Calculated properties

| crystal | space group | method | remark | hole mass (harmonic mean over directions) [m_e] |
|---|---|---|---|---|
| MgCd4Se3Te2 | R3m | PBEsol | doubtful: the gap is so narrow that the bands may be inverted | 0.175 |